| compound | system | theory | remark | lg(r_net / s⁻¹) per site, competing pathways excluded, T = 150 °C | lg(r_net / s⁻¹) per site, competing pathways excluded, T = 250 °C | lg(r_net / s⁻¹) per site, competing pathways excluded, T = 350 °C |
|---|---|---|---|---|---|---|
| amorphous HfO₂ film surface with an areal OH density of 6.7/nm² | reaction O-H* + Hf(NMe2)4 → O-Hf(NMe2)3* + HNMe2 (Hf(NMe2)4 = tetrakis(dimethylamido)hafnium) at a full inhibitor layer of 1-octanethiol (bound by OctSH + OH* → C8H17S* + H2O; 4.2 per nm²), 1.19 nm² supercell, gas pressure 10 Pa | transition-state theory on rev-vdW-DF2//r2SCAN+rVV10 | not checked against measurements; from a constrained structure, not a true saddle; one patch of a glass that a learned potential made; the final products' energy is unknown; with estimated vibrations | -63.4 | -52.3 | -44.7 |